DFT results

α-cristobalite SiO₂(101) surface with 4.9 single silanol groups/nm², reaction O-SiHCl2* + H2O → O-SiCl2(OH)* + H2 (co-reactant's ligand exchange; following O-H* + SiHCl3 → O-SiHCl2* + HCl; the grafted Si is bonded to one O of the surface), cell area 1.63 nm²; HSE06-D3(BJ)//r2SCAN+rVV10; lowest unoccupied orbital energy of the slab on the vacuum scale after the step, once any gaseous product has left -1.58 eV
Si–Si scission by aqueous N(CH₃)₄⁺/OH⁻ in SiH(SiH₃)F-SiH₃ (Si cluster model), associative route in 1 M pre-associated etchant with 3 extra explicit solvent waters; ωB97M-V/C-PCM//B3LYP-D4 (remark: this method missed its lab check; the change with temperature is unreliable); log10 of the Eyring rate constant per bond (s⁻¹) at 80 °C and 1 M preassociated etchant 6.5
amorphous multicomponent oxide with In, Ga and Zn cations in a mole ratio of 3:2:1, O atom (neighbours Ga at 1.85 Å (which has 4 O), Ga at 1.97 Å (5 O), In at 2.25 Å (6 O), In at 2.63 Å (6 O)), defect-free, melt-quenched sample 3, broadened by 1 eV, energy scale aligned to the experimental peak of ZnO; LAK with a full core hole on r2SCAN geometries (remark: not checked against measurements; a learned potential made the glass); height of the only peak in the O K-edge absorption cross-section 1.34 Mb
partially F-terminated AlN(0001) (three F to every four top Al atoms), surface Al atom (bonded to 3 N, and to Br of the adsorbate; 1.7 Å below the adsorbate-free surface's top heavy atom) beside reacted HBr (split into Br (on Al) and H (on F)), areal coverage of 1.00 per square nanometer; HSE06 ΔSCF on r2SCAN+rVV10 geometries (remark: its lab check passed, but had no case like this; the slab has an unscreened polarization field; the slab's own field lowers the top's lines by roughly 0.55 eV against the substrate's; other products may be lower); Al 2p3/2 chemical shift referenced to the substrate's own Al 2p3/2 line 0.26 eV
Al₀.₂₅Ga₀.₇₅N(0001)–Al₂O₃ interface structure, Ga atom (bonded to 3 N at 1.90 to 1.92 Å and 1 F at 1.98 Å; bonded to the added F; 1.2 Å into the Al0.25Ga0.75N from the interface at the Ga face (0001) of Al0.25Ga0.75N) at an O vacancy with added F (charge +1; 0.8 Å into the amorphous Al2O3 from the interface at the Ga face (0001) of Al0.25Ga0.75N) in a stack; HSE06 ΔSCF (remark: atoms' shifts narrowly missed their lab check; one small model of the interface; the glass has partly ordered); Ga 2p binding energy shift referenced to the average in the interior of defect-free Al₀.₂₅Ga₀.₇₅N 1.08 eV
reaction Ni(tmeda)* → Ni* + tmeda* on Ni/Si-terminated NiSi(010) (axes b < a < c), tmeda: tetramethylethylenediamine; harmonic transition-state theory on optB88-vdW//rev-vdW-DF2 (remark: the same calculation in rev-vdW-DF2 missed its lab check on barriers); log10 of the forward rate constant in s⁻¹ at 200 °C 6.6; log10 of the forward rate constant in s⁻¹ at 300 °C 7.8; log10 of the forward rate constant in s⁻¹ at 400 °C 8.7; log10 kb (s⁻¹ per site, unit coverages) at 300 °C 10.9
Ti₂CN (I4₁/amd), vacancy-mediated Be diffusion, ordered alloy, substitutional on the Ti site, paired with a Ti vacancy; RPBE on r2SCAN geometries (remark: not checked against measurements); solute–vacancy binding enthalpy at 0 K (positive when the pair is bound) 0.04 eV
reaction Mo(CH2CHCH2)Cp(CO)2* + O* → MoCp(CO)2* + CH2CH(CH2)O* on Mo(110) precovered with 4.6 O per nm², supercell area of 1.75 nm²; r2SCAN+rVV10//rev-vdW-DF2 (remark: the same calculation in rev-vdW-DF2 missed its lab check on clean surfaces' barriers; only an estimate, as no saddle converged); activation energy relative to the separately adsorbed reactants 2.05 eV
hydrogenated amorphous silicon, with 10% H (modelled as H12Si108), reaction Si-H + H2S → Si-SH + H2 of one molecule with one Si-H bond, at one 1.5 Å bond picked for a low transition state, with the attacked Si bonded to 1 H and 3 Si, and the leaving H to 1 Si; r2SCAN on r2SCAN+rVV10 geometries (remark: not checked against measurements; a learned potential made the glass; other bonds change too; some cells of the glass have a lower form); E(pre-reaction complex) − E(empty glass) − E(free molecule) 0.03 eV
amorphous multicomponent oxide with In, Ga and Zn cations in a mole ratio of 1:2:1, O atom (bonded to 2 Ga and 1 Zn; 2.63 Å from the defect) at an O vacancy holding two H (charge 0; as two H on metals; the missing O was bonded to 2 Ga and 1 Zn; nearest metals Ga at 1.7 Å, Zn at 2.6 Å, Ga at 2.6 Å, Ga at 3.1 Å and Ga at 3.1 Å); HSE06 on r2SCAN geometries (remark: such values missed their lab check; a learned potential made the glass; includes a lasting rearrangement of the glass); ¹⁷O quadrupole coupling C_Q (eQV_zz/h) 5.85 MHz
amorphous GaF3, reaction Ga(PMe3)* + PMe3(g) → Ga(PMe3)2* at a top Ga atom (originally bonded to 5 F), 1.39 nm² cell; rev-vdW-DF2//r2SCAN+rVV10 (remark: not checked against measurements; a state may be metastable; one site of one small amorphous model); reaction energy for uptake of the ligand -1.63 eV
SiH(NMe2)3 adsorbed on GaN(0001), with OH on three in four of the top Ga atoms and H2O on the rest, adsorbed without dissociation, 0.95/nm²; RPBE-D3//r2SCAN+rVV10 (remark: not checked against measurements; the slab has an unscreened polarization field; the surface is metastable, as it has a lower form); electronic adsorption energy ΔE_ads, exothermic negative -0.60 eV
gas-phase conversion of Al(C₂H₅)₂(OH) to Al(C₂H₅)(OH)₂ via protonolysis by H₂O with release of C₂H₆; PW6B95-D3(BJ)//ωB97X-D3(BJ) (remark: the same calculation in ωB97M-V missed its lab check on activation energies); activation enthalpy ΔH‡ at 298 K for the singlet pathway from isolated reactants -11.6 kJ/mol
excess Co atom in non-crystalline Ga₂O₃, in charge state +3, EF = (E_VBM + E_CBM)/2, averaged over the most favourable site per cell; DD-PBE0 on r2SCAN geometries (remark: not checked against measurements; a learned potential made the glass); dissolution energy with respect to a free Co atom -5.24 eV
α-Al₂O₃, La(Al)-Zr(Al), charge -1, spin 1, about C1 symmetry, nucleus: Zr with 6 O at 2.08 to 2.24 Å, part of the defect and with the most spin; PBEsol on HSE06 geometries; spin-up minus spin-down electron count in the atom's Voronoi cell 1.031 electrons
an adlayer of atomic C on Ir(100), 1.19 nm² cell; rev-vdW-DF2 (remark: the surface itself rearranges); mean formation energy per adsorbate at 10.1 per nm², against CH₄(g) and H₂(g) 1.49 eV; mean formation energy per adsorbate at 15.1 per nm², against CH₄(g) and H₂(g) 1.91 eV
InAl3P4 (P-43m), Rh on In's site, an ordered alloy, with the pure elements as reservoirs; HSE06 (remark: a hybrid suits this metal reservoir poorly; not checked against measurements); defect formation energy with EF halfway between the VBM and CBM 1.45 eV; preferred defect charge q with the electron chemical potential at mid-gap -1 e; formation energy (charge +2, Fermi level at VBM) 0.54 eV; formation energy (charge +1, Fermi level at VBM) 0.69 eV; formation energy (charge 0, Fermi level at VBM) 1.47 eV; formation energy (charge -1, Fermi level at VBM) 2.65 eV
amorphous In-Zn-O with In:Zn = 1:3, O atom (bonded to 4 Zn; 3.17 Å from the defect) at interstitial H (charge -1; as H on metal; nearest metals Zn at 1.7 Å, Zn at 1.8 Å, Zn at 2.4 Å, Zn at 3.0 Å and Zn at 3.3 Å); HSE06 on r2SCAN geometries (remark: such values missed their lab check; a learned potential made the glass; it may ionize in a larger cell; usually not the lowest form at this charge; the sign means little, as η is near 1); ¹⁷O quadrupole coupling C_Q (eQV_zz/h) -2.25 MHz
pristine aluminum (111) substrate, surface Al atom (bonded to 8 Al, and to W of the adsorbate; 0.1 Å below the adsorbate-free surface's top heavy atom) beside the adsorbed product of the step WCl4* → WCl3* + Cl* (earlier: WCl5 dissociates at its bond to Cl), areal coverage of 0.91 per square nanometer; PBEsol ΔSCF on r2SCAN+rVV10 geometries (remark: its lab check passed, but had no case like this; the product may have lower forms); Al 2p3/2 binding energy (referenced to the Fermi level, calibrated to one measured line) 72.33 eV; Al 2p3/2 chemical shift referenced to the substrate's own Al 2p3/2 line -0.31 eV
ordered AlSb₀.₁₂₅As₀.₈₇₅ (F-43m), point defect Au(Al), site 16e of an ordered alloy, neighbours 3×As and 1×Sb, ⟨d⟩ = 2.49 Å; HSE06; PL band width W(300 K) for electron capture by the 0 state 0.21 eV
F at an interstitial site in a-Ga₂O₃, charge state -1, fluoride ion, F–Ga bond lengths 1.89 and 1.97 Å; r²SCAN (remark: a learned potential made the glass); wavenumber of the highest harmonic normal mode of the defect in a frozen host 482 1/cm; Bader charge q_Bader of that F -0.79 e
TaC (Fm-3m), interstitial Ar, most stable site, Ar taken from Ar gas; RPBE on rescaled r2SCAN geometries (remark: not checked against measurements; the small cell strains the interstitial, raising its energy); E_sol (no ZPE) 14.39 eV; solution energy E_sol with r²SCAN ZPE 14.44 eV
C (Fd-3m), point defect S(C), charge-neutral; HSE06 (partly with r2SCAN force constants) + T-matrix (remark: not checked against measurements; from a small supercell, whose images affect the defect strongly; the force constants are rough); f_res,min from the phonon scattering phase shifts, sharp or broad resonance 9.4 THz
diamond-cubic Ge (Fd-3m), N on Ge's site next to interstitial O, net spin 1 μB at charge 0 and 0 μB at charge -1; DD-r2SCAN (remark: from an extrapolated curve; such values missed their lab check); E_rel (q = 0, from the q = -1 geometry) 0.33 eV; Huang–Rhys factor in charge state 0, starting from the geometry of charge state -1 22
Ta2Si (I4/mcm), free-standing 1.16 nm thick (110) film, 11 atomic layers, both faces Ta-terminated and cut 0.75 Å above the next Si layer; PBEsol on rescaled r2SCAN geometries (remark: not checked against measurements); energy per atom relative to the bulk crystal at 0 K (excess atoms referenced to diamond-structure Si) 0.366 eV/atom; E_excess/A_nominal at 0 K (surplus atoms vs. diamond Si) 2.15 J/m2
amorphous In-Ga-Zn oxide (In:Ga:Zn = 1:3:6), Ga atom (with a share of the trapped electrons; neighbours O at 1.86, 1.91 and 1.93 Å; nearest metal Ga at 2.43 Å; 2.82 Å from the defect) at an O vacancy holding one H (charge -1; as H on metal; the missing O was bonded to 1 Ga and 3 Zn; nearest metals Zn at 1.9 Å, Zn at 2.0 Å, Ga at 2.1 Å, Zn at 2.7 Å and Ga at 2.8 Å); LAK ΔSCF on r2SCAN geometries (remark: not checked against measurements; a learned potential made the glass; metals trap two of the electrons, and in HSE06 such forms are almost never as stable as charge +1; without the cell's charged background, about 0.2 eV higher per unit of positive charge); ΔBE(Ga 2p) relative to the Ga mean in the defect-free film -0.28 eV
the gas-phase ligand exchange NiHCl + BH3 → NiH2 + BH2Cl; collision-limit rate theory on PBE0-D3(BJ)//ωB97X-D3(BJ) (remark: not checked against measurements; no saddle was found, and the real rate may be far lower; a ground state's spin is unsure; the pair may be trapped as a complex); log10 of an upper limit on the rate constant (cm³ molecule⁻¹ s⁻¹) at 100 °C in the high-pressure limit -15.9; log10 of an upper limit on the rate constant (cm³ molecule⁻¹ s⁻¹) at 200 °C in the high-pressure limit -14.5; log10 of an upper limit on the rate constant (cm³ molecule⁻¹ s⁻¹) at 300 °C in the high-pressure limit -13.5; log10 of an upper limit on the rate constant (cm³ molecule⁻¹ s⁻¹) at 400 °C in the high-pressure limit -12.8
the reactant complex of the gas-phase ligand exchange SnCl2 + SiH3N(CH3)2 → Sn(N(CH3)2)Cl + SiH3Cl, singlet; PBE0-D3(BJ)//ωB97X-D3(BJ) (remark: not checked against measurements); H − H(separated reactants) at 298 K -83.6 kJ/mol
rhodium (100) surface with adsorbed HCOO, supercell area of 1.16 nm²; rev-vdW-DF2; work function Φ at 8.6 nm⁻² 6.02 eV; Bader net charge per adsorbed species (mean) at 8.6/nm² -0.46 e; work function Φ at 10.3 nm⁻² 7.14 eV; Bader net charge per adsorbed species (mean) at 10.3/nm² -0.43 e
N on O's site near the interface of SiO2 on Si(001), 1.3 Å into the amorphous SiO2 from interface 2, at a site bonded to 2 Si, Fermi level at the VBM of Si, against N2 molecules and O2 molecules; r²SCAN (remark: one site in one model; includes a wider rearrangement of the stack; not checked against measurements); formation energy of the +1 charge state 5.33 eV; formation energy of the 0 charge state 5.14 eV; formation energy of the -1 charge state 4.23 eV
non-polar orthorhombic (Pbcn) HfO2 with In on 6.25% of the cation sites and compensating vacancies on 1.56% of the O sites, clamped to the polar phase's (001) plane at -2% biaxial strain, in its own lowest orientation, one quasi-random Hf30In2O63 cell; r2SCAN+rVV10; V per cation 36.02 Å^3; σin-plane, mean (+ tensile, − compressive) -2.9 GPa
surface step N₂* → 2 N* over Si-terminated CoSi₂(111) carrying 16.1 Si per nm², supercell area of 1.12 nm²; harmonic transition-state theory on r2SCAN+rVV10//rev-vdW-DF2 (remark: the same calculation in rev-vdW-DF2 missed its lab check on clean surfaces' barriers; the surface itself rearranges; the products may have a lower form, or attract); log10 kb (s⁻¹ per site, unit coverages) at 300 °C 2.0